First-principles data

| formula | system | functional | remark | metastable charge-state transition level (1-/2-) referenced to the VBM [eV] | metastable charge-state transition level (1-/2-) under the CBM [eV] |
|---|---|---|---|---|---|
| zinc blende GaAs | arsenic vacancy paired with arsenic-site oxygen | HSE06 | O_As–v_As(-2) can rearrange into a lower defect; the host may rearrange around O_As–v_As(-2); O_As–v_As can rearrange into a lower defect | 1.12 | 0.23 |